Mn₂Ga (space group Fmmm) | HISS | density of states N(E) averaged over approximately EF ± 0.4 eV: 0.231 states/eV per atom | spin polarization ratio near the Fermi energy: 15.61 % | largest local spin magnetic moment μ_spin: 4.235 Bohr magnetons
Zr₃IrRhNiAl₃ (space group P3), neutral missing Al atom (v_Al), 27-atom supercell | r²SCAN+SOC | density of states N(E) averaged over approximately EF ± 0.4 eV: 0.541 states/eV per atom